Within PBEsol, a (110)-oriented SnSeS surface [Imma, No. 74] (13.3 Å thin film) is found to have a conduction band minimum below the vacuum level of 5.40 eV.
A neutral Te-site vacancy (V(Te)) in BiSbSe2Te [R3m, No. 160] (35-atom simulation cell) was studied in PBE+D3(BJ), where its mean outward displacement of first-shell atoms from the defect site equals -0.136 Å and its greatest distance moved by any host atom equals 0.383 Å.
Within GFN1-xTB (tight binding), a neutral Si-site vacancy (V(Si)) (site 1 of 3) in NbSi3C4 [P3m1, No. 156] (32-atom simulation cell) is found to have a N(E) within ~0.4 eV of EF of 0.578 states/eV per atom.
Within PBEsol, Ti replacing Ta (Ti(Ta)) in ZrTaNb2N4 [P3m1, No. 156] (1 out of 4) is found to have a cell parameter a of 2.995 Å, a unit-cell edge length c of 10.98 Å, a mean distance between the dopant and its 6 nearest neighbours of 2.181 Å and a relative change in volume per atom of -0.575 %.
a (100)-oriented PtCuAl4 surface [I422, No. 97] (9.1 Å thin film) was studied in PET-OMAD-S (machine-learned potential), where its γ_surf equals 1.47 J/m².
Within r²SCAN, Bi replacing Sn (Bi(Sn)) in ordered Sn0.5Ge0.5O2 [P-421m, No. 113] (1 out of 4) is found to have a calculated widest DOS gap near the Fermi level EF of 0.718 eV and a calculated electronic gap between occupied and empty levels of 0.000 eV.
Within optB88-vdW, a sheet of WMoS4 is found to have a VBM depth below vacuum of 5.97 eV.
a (100)-oriented Be3Ni surface [I4/mmm, No. 139] (9.4 Å thin film) was studied in r²SCAN (remark: doubtful: it includes the strain energy of another functional's geometry), where its γ_surf equals 2.47 J/m².
ordered Cd0.75Hg0.25Te0.5S0.5 [Cm, No. 8] was studied in PBEsol+D3(BJ) (remark: doubtful: it includes the strain energy of another functional's geometry), where its excess enthalpy over a mechanical mixture of Cm Cd3HgTe4 and Cm Cd3HgS4 equals 43.10 meV per atom.
A (100) film of TiSi2 (about 7 Å thick, with Hf for the outermost Ti) was studied in PBEsol, where its N(E) within ~0.2 eV of EF equals 0.659 states/eV per atom.
Within PBEsol, the (110) surface of InTe [Fm-3m] (17.4 Å film) is found to have an average distance from each atom to its closest neighbor of 3.017 Å, a geometric slab thickness excluding atomic radii of 15.43 Å and a shortest interatomic distance of 2.969 Å.
Within revTPSS, a (100)-oriented marcasite-type ruthenium diantimonide surface (15.0 Å thin film) is found to have a workfunction of 4.57 eV.